Simulation summary

## wurtzite GaN in P63mc, Fe on Ga's site next to interstitial N, charge 0, spin 2, about Cs symmetry
r2SCAN on HSE06 geometries results
total spin population on the Fe atoms: 3.26 electrons
total spin population on the Ga atoms: 0.09 electrons
total spin population on the N atoms: 0.66 electrons